Q: What does HSE06 give for Mg2Fr4SeS3 (Cm)?
A: The energy of mixing from Fr2MgS2 and Fr2MgSe2 in the Ibam structure is 1.091 meV/atom.